[HSE06 hybrid DFT] β-yttrium disilicate, -1% biaxial strain in the (001) plane: computed smallest direct gap = 6.699 eV
[mBEEF] HfSnS4 (#156), +1.5% biaxial strain in the (0001) plane: computed band gap = 1.58 eV
[HSE06+BSE] Rb3LuBr6 (#148) (remark: doubtful): binding energy of the lowest direct exciton = 1.287 eV, energy of the lowest bright exciton = 4.445 eV, refractive index at 589 nm with excitons = 1.857
[Stillinger-Weber (force field)] CdZn5S4Se2 (#156), at 2 GPa: volume = 21.1 Å³/atom